DFT results

Within r²SCAN+U+rVV10, francium molybdenum bromide (FrMoBr6) (space group C2/c, No. 15) is found to have an electron density of states mass of 1.2 m_e, an effective density of conduction states at 300 K of 3.1e+19 per cm³, a distance to the next conduction band of its spin of 0.00 eV, a distance to the conduction bottom of the other spin of 1.42 eV, a hole mass of 2.6 m_e and a hole density of states mass of 1.7 m_e. Within r²SCAN shifted to the HSE06 gap, LiBaAgGeS4 (space group I-4) is found to have a refractive index at long wavelengths of 2.25, an electronic permittivity of 5.08, a refractive index at 589 nm of 2.35, a birefringence at long wavelengths of 0.078, a birefringence at 589 nm of 0.094 and an onset of direct absorption at 1 per μm of 3.62 eV. Within r²SCAN, strontium aluminum silicide (SrAlSi2) (space group Pnma, No. 62) is found to have a nearest neighbours (Si–Si) of 2.40 Å, a nearest neighbours (Al–Si) of 2.48 Å and a nearest neighbours (Sr–Si) of 3.22 Å. potassium uranium selenide (K2USe3) (space group C2/m, No. 12) was studied in r²SCAN+rVV10, where its electrons per atom (filled shells, K 3p) equals 6.0, its band centre from the Fermi level (filled shells, K 3p) equals -14.17 eV, its electrons per atom (filled shells, U 6d) equals 2.3, its electrons per atom (filled shells, U 5f) equals 2.9, its band centre from the Fermi level (filled shells, U 5f) equals -0.99 eV and its electrons per atom (filled shells, Se 4p) equals 4.7. Within HSE06, sodium silver rhodium fluoride (NaAg2RhF8) (space group P-1, No. 2) is found to have a theoretical band gap of 0.70 eV. intermetallic Mg3RuAg2In3 (space group P-62m, No. 189) was studied in r²SCAN, where its reflectance (450 nm) equals 63 %, its reflectance (550 nm) equals 57 %, its reflectance (633 nm) equals 56 % and its reflectance (650 nm) equals 57 %. Within r²SCAN+rVV10, Br6Pb4S (space group Cm, No. 8) is found to have a hole mass (at 5° from a) of 2.2 m_e, a hole mass (along b) of 4.2 m_e and a hole mass (at 5° from the normal to the ab plane) of 12 m_e. tungsten molybdenum cobalt boride (W2MoCoB3) (space group Cmcm, No. 63) was studied in r²SCAN, where its elastic constant (C44) equals 210 GPa, its elastic constant (C55) equals 249 GPa and its elastic constant (C66) equals 247 GPa. C8H4F4N2O4 (space group C2/c, No. 15) was studied in r²SCAN+rVV10, where its distance to the next valence band equals 0.17 eV. RbWAsO6 (space group P312) was studied in r²SCAN, where its energy above hull equals 85 meV/atom, its cohesive energy equals 5.07 eV/atom, its density equals 5.21 g/cm³ and its formation energy with spin-orbit coupling equals -1.883 eV/atom. bismuth copper telluride (BiCuTe2) (space group P2/m, No. 10) was studied in r²SCAN+rVV10, where its energy above hull equals 77 meV/atom, its cohesive energy equals 3.04 eV/atom, its density equals 7.45 g/cm³ and its formation energy with spin-orbit coupling equals -0.067 eV/atom. Measurements on BiCuTe2 (phase not stated) find a formation enthalpy of -61.3 kJ/mol (298 K, EMF). Within r²SCAN+rVV10, barium iridium antimonide (BaIrSb2) (space group Cmcm, No. 63) is found to have an interband ε2 (0.5 eV) of 39, an interband ε2 (0.75 eV) of 34, an interband ε2 (1 eV) of 26, an interband ε2 (1.25 eV) of 17, an interband ε2 (1.5 eV) of 15 and an interband ε2 (2 eV) of 13.